First-principles data

Formula & Space group & Case & Functional & Atomic volume [Å³/atom] \\
\hline
Ge₂SbGaTe₅ & P3m1, No. 156 & biaxial ε∥ = -1.5%, (0001) plane & rev-vdW-DF2 & 27.9 \\